Simulation summary

Sn₄CuPd₂ in C2/m | DFT-r2SCAN | ⟨d⟩ from the Cu site to its 8 NNs: 2.709 Å
Au₃Cu₃Ni₂ in P2/m | MACE-MPA-0 (machine-learned potential) | compression modulus: 140 GPa
PbHf₂C MAX phase | OFR2 | enthalpy of formation: -0.75 eV per atom
tetragonal tungsten bronze Nb₅LaK₂O₁₅ in P4/mbm, -1.2% biaxial strain in the (001) plane | BEEF-vdW | me*: 0.76 m_e
In5Al3As5Sb3 in R3m | PET-OMAD-S (machine-learned potential) | VRH shear modulus G: 23.28 GPa | modulus of elasticity (Hill average): 60.65 GPa | C11: 83.37 GPa | C12: 34.27 GPa | C13: 31.76 GPa | C33: 99.49 GPa
SnCoNi₂ in F-43m | PET-OMat-S (machine-learned potential) (remark: without LO-TO splitting) | highest optical phonon frequency at Γ: 231 cm⁻¹
Sn3Ge3Se5Te in P3m1 | DFT-r2SCAN | directional harmonic mean hole mass ⟨1/mh*⟩⁻¹: 0.468 m_e
CoTa₇ in Im-3m | MS-B86bl | mean density of states in a window of roughly ±0.2 eV centred on EF: 1.028 states/eV per atom